Relaxed structures from a DFT study of cyclo[CH(CH3)CH2CH2CH2CH2] adsorbed on Al-terminated D023-ZrAl3(110)

They can include metastable forms and reference structures, such as a clean host or a free molecule. Learned potentials proposed many of the starting structures, and made any amorphous part.

A slab (Al66C6H12Zr18), relaxed in rev-vdW-DF2 with the first 48 atoms held:
102
Lattice="12.1265 0 0 -0.2084 12.1247 0 0 0 27.5" pbc="T T F"
Al 6.063 0 6
Al 0.993 1.01 6
Al 8.05 2.021 6
Al 2.979 3.031 6
Al 10.036 4.042 6
Al 4.966 5.052 6
Al -0.104 6.062 6
Al 6.952 7.073 6
Al 1.882 8.083 6
Al 8.938 9.094 6
Al 3.869 10.104 6
Al 10.925 11.114 6
Al 3.529 0.505 7.417
Zr 10.662 1.439 7.417
Zr 5.437 2.602 7.417
Al 0.444 3.537 7.417
Al 7.502 4.546 7.417
Zr 2.508 5.481 7.417
Zr 9.41 6.644 7.417
Al 4.416 7.579 7.417
Al 11.474 8.588 7.417
Zr 6.481 9.523 7.417
Zr 1.256 10.685 7.417
Al 8.389 11.62 7.417
Al 6.063 0 8.834
Al 0.993 1.01 8.834
Al 8.05 2.021 8.834
Al 2.979 3.031 8.834
Al 10.036 4.042 8.834
Al 4.966 5.052 8.834
Al -0.104 6.062 8.834
Al 6.952 7.073 8.834
Al 1.882 8.083 8.834
Al 8.938 9.094 8.834
Al 3.869 10.104 8.834
Al 10.925 11.114 8.834
Zr 3.451 0.581 10.25
Al 10.584 1.516 10.25
Al 5.515 2.525 10.25
Zr 0.522 3.46 10.25
Zr 7.423 4.623 10.25
Al 2.43 5.558 10.25
Al 9.488 6.567 10.25
Zr 4.495 7.502 10.25
Zr 11.396 8.665 10.25
Al 6.403 9.599 10.25
Al 1.334 10.608 10.25
Zr 8.467 11.543 10.25
Al 6.063 0 11.582
Al 8.049 2.021 11.581
Al 10.037 4.042 11.587
Al -0.104 6.063 11.587
Al 1.882 8.083 11.587
Al 3.868 10.104 11.587
Al 1.006 1.024 11.722
Al 2.966 3.018 11.722
Al 4.979 5.065 11.722
Al 6.939 7.059 11.722
Al 8.951 9.105 11.716
Al 10.912 11.101 11.721
Zr 10.654 1.448 13.048
Zr 5.445 2.594 13.049
Zr 6.473 9.531 13.048
Zr 2.501 5.489 13.05
Zr 9.418 6.637 13.05
Zr 1.264 10.677 13.05
Al 3.464 0.567 13.421
Al 0.507 3.475 13.419
Al 7.438 4.609 13.42
Al 4.481 7.516 13.42
Al 11.412 8.651 13.423
Al 8.452 11.559 13.413
Al 6.062 0.001 14.229
Al 8.05 2.023 14.227
Al 10.036 4.042 14.237
Al -0.104 6.063 14.238
Al 1.883 8.083 14.239
Al 3.869 10.104 14.237
Al 1 1.02 14.547
Al 2.971 3.022 14.547
Al 4.975 5.061 14.546
Al 6.944 7.064 14.544
Al 8.945 9.102 14.536
Al 10.917 11.11 14.542
H 8.149 11.874 16.456
H 6.308 9.573 16.946
H 8.589 9.216 17.128
H 5.809 11.904 17.193
H 7.75 2.031 17.342
C 7.988 12.03 17.544
H 9.475 1.672 17.597
C 8.453 1.369 17.875
C 6.685 9.989 17.896
H 9.929 11.049 17.938
C 6.578 11.53 17.892
C 8.197 9.675 18.06
C 8.884 11.03 18.287
H 6.082 9.542 18.699
H 8.402 8.951 18.862
H 6.303 11.905 18.893
H 8.324 1.552 18.954
H 8.892 11.284 19.362

A slab (Al66C6H12Zr18), relaxed in rev-vdW-DF2 with the first 48 atoms held:
102
Lattice="12.1265 0 0 -0.2084 12.1247 0 0 0 27.5" pbc="T T F"
Al 6.063 0 6
Al 0.993 1.01 6
Al 8.05 2.021 6
Al 2.979 3.031 6
Al 10.036 4.042 6
Al 4.966 5.052 6
Al -0.104 6.062 6
Al 6.952 7.073 6
Al 1.882 8.083 6
Al 8.938 9.094 6
Al 3.869 10.104 6
Al 10.925 11.114 6
Al 3.529 0.505 7.417
Zr 10.662 1.439 7.417
Zr 5.437 2.602 7.417
Al 0.444 3.537 7.417
Al 7.502 4.546 7.417
Zr 2.508 5.481 7.417
Zr 9.41 6.644 7.417
Al 4.416 7.579 7.417
Al 11.474 8.588 7.417
Zr 6.481 9.523 7.417
Zr 1.256 10.685 7.417
Al 8.389 11.62 7.417
Al 6.063 0 8.834
Al 0.993 1.01 8.834
Al 8.05 2.021 8.834
Al 2.979 3.031 8.834
Al 10.036 4.042 8.834
Al 4.966 5.052 8.834
Al -0.104 6.062 8.834
Al 6.952 7.073 8.834
Al 1.882 8.083 8.834
Al 8.938 9.094 8.834
Al 3.869 10.104 8.834
Al 10.925 11.114 8.834
Zr 3.451 0.581 10.25
Al 10.584 1.516 10.25
Al 5.515 2.525 10.25
Zr 0.522 3.46 10.25
Zr 7.423 4.623 10.25
Al 2.43 5.558 10.25
Al 9.488 6.567 10.25
Zr 4.495 7.502 10.25
Zr 11.396 8.665 10.25
Al 6.403 9.599 10.25
Al 1.334 10.608 10.25
Zr 8.467 11.543 10.25
Al 6.064 0 11.587
Al 8.05 2.021 11.587
Al 10.036 4.041 11.588
Al -0.105 6.062 11.583
Al 1.882 8.083 11.579
Al 3.869 10.105 11.585
Al 1.006 1.024 11.722
Al 2.966 3.017 11.722
Al 4.979 5.065 11.722
Al 6.938 7.059 11.722
Al 8.95 9.107 11.719
Al 10.911 11.101 11.722
Zr 2.5 5.488 13.048
Zr 9.417 6.636 13.047
Zr 1.264 10.676 13.049
Zr 10.654 1.447 13.051
Zr 5.444 2.595 13.05
Zr 6.473 9.53 13.051
Al 3.465 0.567 13.42
Al 0.507 3.473 13.42
Al 7.438 4.609 13.42
Al 4.481 7.515 13.422
Al 11.411 8.648 13.413
Al 8.451 11.559 13.419
Al 6.063 0 14.238
Al 8.049 2.021 14.238
Al 10.036 4.043 14.24
Al -0.105 6.06 14.231
Al 1.883 8.082 14.226
Al 3.869 10.105 14.235
Al 1.001 1.017 14.548
Al 2.97 3.023 14.547
Al 4.973 5.061 14.547
Al 6.946 7.063 14.547
Al 8.947 9.102 14.539
Al 10.916 11.104 14.544
H 11.495 8.262 16.46
H 2.258 8.001 16.804
H 1.425 10.157 16.977
H 0.621 6.327 17.332
H 9.907 6.631 17.491
C 11.487 8.133 17.563
H 9.318 8.292 17.715
C 1.785 8.155 17.796
H 11.287 10.321 17.783
C 0.552 7.243 17.944
C 1.257 9.612 17.921
C 10.128 7.593 17.981
C 11.872 9.479 18.19
H 2.567 7.921 18.533
H 1.773 10.177 18.71
H 0.436 6.92 18.994
H 10.09 7.437 19.072
H 11.672 9.439 19.276

A slab (Al66C6H12Zr18), relaxed in rev-vdW-DF2 with the first 48 atoms held:
102
Lattice="12.1265 0 0 -0.2084 12.1247 0 0 0 27.5" pbc="T T F"
Al 6.063 0 6
Al 0.993 1.01 6
Al 8.05 2.021 6
Al 2.979 3.031 6
Al 10.036 4.042 6
Al 4.966 5.052 6
Al -0.104 6.062 6
Al 6.952 7.073 6
Al 1.882 8.083 6
Al 8.938 9.094 6
Al 3.869 10.104 6
Al 10.925 11.114 6
Al 3.529 0.505 7.417
Zr 10.662 1.439 7.417
Zr 5.437 2.602 7.417
Al 0.444 3.537 7.417
Al 7.502 4.546 7.417
Zr 2.508 5.481 7.417
Zr 9.41 6.644 7.417
Al 4.416 7.579 7.417
Al 11.474 8.588 7.417
Zr 6.481 9.523 7.417
Zr 1.256 10.685 7.417
Al 8.389 11.62 7.417
Al 6.063 0 8.834
Al 0.993 1.01 8.834
Al 8.05 2.021 8.834
Al 2.979 3.031 8.834
Al 10.036 4.042 8.834
Al 4.966 5.052 8.834
Al -0.104 6.062 8.834
Al 6.952 7.073 8.834
Al 1.882 8.083 8.834
Al 8.938 9.094 8.834
Al 3.869 10.104 8.834
Al 10.925 11.114 8.834
Zr 3.451 0.581 10.25
Al 10.584 1.516 10.25
Al 5.515 2.525 10.25
Zr 0.522 3.46 10.25
Zr 7.423 4.623 10.25
Al 2.43 5.558 10.25
Al 9.488 6.567 10.25
Zr 4.495 7.502 10.25
Zr 11.396 8.665 10.25
Al 6.403 9.599 10.25
Al 1.334 10.608 10.25
Zr 8.467 11.543 10.25
Al 6.062 -0.001 11.587
Al 8.048 2.019 11.58
Al 10.037 4.042 11.571
Al -0.103 6.064 11.585
Al 1.883 8.083 11.587
Al 3.868 10.103 11.587
Al 1.007 1.024 11.722
Al 2.967 3.018 11.723
Al 4.979 5.066 11.723
Al 6.939 7.059 11.723
Al 8.951 9.107 11.722
Al 10.912 11.1 11.721
Zr 10.653 1.446 13.045
Zr 5.445 2.594 13.05
Zr 9.419 6.635 13.048
Zr 2.502 5.489 13.051
Zr 6.473 9.529 13.051
Zr 1.264 10.678 13.05
Al 3.465 0.567 13.42
Al 0.507 3.475 13.42
Al 7.438 4.608 13.424
Al 4.481 7.515 13.421
Al 11.411 8.652 13.418
Al 8.454 11.555 13.421
Al 6.062 -0.001 14.237
Al 8.05 2.016 14.225
Al 10.036 4.041 14.216
Al -0.103 6.066 14.231
Al 1.883 8.084 14.238
Al 3.869 10.104 14.237
Al 0.999 1.021 14.548
Al 2.971 3.022 14.55
Al 6.946 7.064 14.549
Al 8.948 9.1 14.548
Al 10.916 11.108 14.547
Al 4.976 5.059 14.551
H 10.485 3.826 16.447
H 7.891 4.402 16.729
H 7.915 2.078 17.043
H 10.247 1.587 17.271
H 0.499 3.175 17.534
C 10.526 3.748 17.565
H 0.228 4.929 17.66
H 9.656 5.772 17.684
C 8.16 4.142 17.769
C 9.908 2.394 17.941
C 8.374 2.61 17.895
C 11.974 3.945 17.979
C 9.521 4.765 18.112
H 7.344 4.511 18.407
H 7.891 2.207 18.798
H 10.232 2.125 18.961
H -0.052 3.882 19.074
H 9.65 4.846 19.206

A slab (Al66C6H12Zr18), relaxed in rev-vdW-DF2 with the first 48 atoms held:
102
Lattice="12.1265 0 0 -0.2084 12.1247 0 0 0 27.5" pbc="T T F"
Al 6.063 0 6
Al 0.993 1.01 6
Al 8.05 2.021 6
Al 2.979 3.031 6
Al 10.036 4.042 6
Al 4.966 5.052 6
Al -0.104 6.062 6
Al 6.952 7.073 6
Al 1.882 8.083 6
Al 8.938 9.094 6
Al 3.869 10.104 6
Al 10.925 11.114 6
Al 3.529 0.505 7.417
Zr 10.662 1.439 7.417
Zr 5.437 2.602 7.417
Al 0.444 3.537 7.417
Al 7.502 4.546 7.417
Zr 2.508 5.481 7.417
Zr 9.41 6.644 7.417
Al 4.416 7.579 7.417
Al 11.474 8.588 7.417
Zr 6.481 9.523 7.417
Zr 1.256 10.685 7.417
Al 8.389 11.62 7.417
Al 6.063 0 8.834
Al 0.993 1.01 8.834
Al 8.05 2.021 8.834
Al 2.979 3.031 8.834
Al 10.036 4.042 8.834
Al 4.966 5.052 8.834
Al -0.104 6.062 8.834
Al 6.952 7.073 8.834
Al 1.882 8.083 8.834
Al 8.938 9.094 8.834
Al 3.869 10.104 8.834
Al 10.925 11.114 8.834
Zr 3.451 0.581 10.25
Al 10.584 1.516 10.25
Al 5.515 2.525 10.25
Zr 0.522 3.46 10.25
Zr 7.423 4.623 10.25
Al 2.43 5.558 10.25
Al 9.488 6.567 10.25
Zr 4.495 7.502 10.25
Zr 11.396 8.665 10.25
Al 6.403 9.599 10.25
Al 1.334 10.608 10.25
Zr 8.467 11.543 10.25
Al 6.064 0.001 11.588
Al 8.049 2.021 11.587
Al 10.035 4.042 11.587
Al -0.105 6.061 11.588
Al 1.881 8.082 11.577
Al 3.87 10.104 11.578
Al 1.005 1.024 11.719
Al 2.966 3.018 11.722
Al 4.98 5.065 11.723
Al 6.94 7.059 11.722
Al 8.952 9.107 11.723
Al 10.911 11.101 11.722
Zr 10.653 1.448 13.049
Zr 2.501 5.489 13.048
Zr 6.476 9.53 13.049
Zr 1.266 10.677 13.046
Zr 5.445 2.594 13.051
Zr 9.418 6.637 13.051
Al 3.464 0.568 13.425
Al 0.505 3.478 13.415
Al 7.438 4.608 13.419
Al 4.484 7.513 13.425
Al 11.412 8.651 13.421
Al 8.453 11.558 13.418
Al 6.064 0 14.24
Al 8.05 2.021 14.238
Al 10.036 4.043 14.238
Al -0.103 6.064 14.239
Al 1.886 8.082 14.222
Al 3.876 10.102 14.222
Al 0.998 1.024 14.537
Al 2.969 3.024 14.544
Al 4.974 5.06 14.548
Al 6.946 7.064 14.548
Al 8.95 9.104 14.549
Al 10.918 11.107 14.546
H 1.935 10.865 16.501
H 0.092 8.918 16.828
H 2.141 7.789 16.855
H 3.809 9.471 17.185
H 3.878 0.189 17.572
C 2.096 10.806 17.598
C 1.983 8.362 17.789
C 0.552 8.965 17.831
H 2.252 0.846 17.854
C 2.954 9.562 17.879
H -0.074 11.088 17.893
C 2.706 12.117 18.07
C 0.75 10.436 18.23
H -0.117 8.422 18.514
H 2.151 7.646 18.607
H 3.381 9.64 18.894
H 2.885 12.097 19.157
H 0.82 10.537 19.329

A slab (Al66C6H12Zr18), relaxed in rev-vdW-DF2 with the first 48 atoms held:
102
Lattice="12.1265 0 0 -0.2084 12.1247 0 0 0 27.5" pbc="T T F"
Al 6.063 0 6
Al 0.993 1.01 6
Al 8.05 2.021 6
Al 2.979 3.031 6
Al 10.036 4.042 6
Al 4.966 5.052 6
Al -0.104 6.062 6
Al 6.952 7.073 6
Al 1.882 8.083 6
Al 8.938 9.094 6
Al 3.869 10.104 6
Al 10.925 11.114 6
Al 3.529 0.505 7.417
Zr 10.662 1.439 7.417
Zr 5.437 2.602 7.417
Al 0.444 3.537 7.417
Al 7.502 4.546 7.417
Zr 2.508 5.481 7.417
Zr 9.41 6.644 7.417
Al 4.416 7.579 7.417
Al 11.474 8.588 7.417
Zr 6.481 9.523 7.417
Zr 1.256 10.685 7.417
Al 8.389 11.62 7.417
Al 6.063 0 8.834
Al 0.993 1.01 8.834
Al 8.05 2.021 8.834
Al 2.979 3.031 8.834
Al 10.036 4.042 8.834
Al 4.966 5.052 8.834
Al -0.104 6.062 8.834
Al 6.952 7.073 8.834
Al 1.882 8.083 8.834
Al 8.938 9.094 8.834
Al 3.869 10.104 8.834
Al 10.925 11.114 8.834
Zr 3.451 0.581 10.25
Al 10.584 1.516 10.25
Al 5.515 2.525 10.25
Zr 0.522 3.46 10.25
Zr 7.423 4.623 10.25
Al 2.43 5.558 10.25
Al 9.488 6.567 10.25
Zr 4.495 7.502 10.25
Zr 11.396 8.665 10.25
Al 6.403 9.599 10.25
Al 1.334 10.608 10.25
Zr 8.467 11.543 10.25
Al 6.063 0 11.587
Al 8.049 2.019 11.587
Al 10.035 4.04 11.581
Al -0.104 6.063 11.572
Al 1.884 8.085 11.584
Al 3.869 10.105 11.587
Al 1.007 1.024 11.723
Al 2.967 3.018 11.722
Al 4.979 5.065 11.722
Al 6.939 7.06 11.721
Al 8.952 9.107 11.723
Al 10.912 11.101 11.723
Zr 10.655 1.446 13.05
Zr 2.501 5.49 13.047
Zr 9.417 6.635 13.046
Zr 5.445 2.594 13.05
Zr 6.474 9.53 13.05
Zr 1.264 10.678 13.051
Al 3.465 0.567 13.421
Al 0.508 3.474 13.423
Al 7.436 4.609 13.421
Al 4.482 7.516 13.418
Al 11.411 8.649 13.423
Al 8.453 11.557 13.42
Al 6.064 0 14.237
Al 8.05 2.02 14.237
Al 10.033 4.04 14.226
Al -0.104 6.062 14.219
Al 1.887 8.084 14.231
Al 3.869 10.104 14.238
Al 1.001 1.02 14.549
Al 2.972 3.024 14.546
Al 4.972 5.062 14.548
Al 6.946 7.064 14.547
Al 8.948 9.1 14.548
Al 10.916 11.106 14.55
H 11.934 6.308 16.467
H 0.516 3.792 16.769
H 10.323 3.607 17.096
H 9.692 5.92 17.217
H 11.103 8.413 17.503
C 11.816 6.358 17.582
H 0.74 8.264 17.688
C 0.235 4.03 17.811
H 1.764 5.631 17.764
C 10.819 4.136 17.929
C 10.495 5.653 17.924
C 11.901 7.821 17.98
C 0.757 5.429 18.164
H 0.657 3.236 18.444
H 10.454 3.66 18.851
H 10.164 5.983 18.924
H 11.795 7.93 19.073
H 0.798 5.567 19.261
